Computed values

- Bi4SeTe5 (space group C2/m): r2SCAN+SOC (remark: doubtful: it includes the strain energy of another functional's geometry) energy of formation -0.14 eV/atom